Simulation summary

At the DFT (PBEsol) level, LiTaO3 (space group Cmcm) shows a relative energy vs. the R3c polymorph of 190.6 meV atom⁻¹.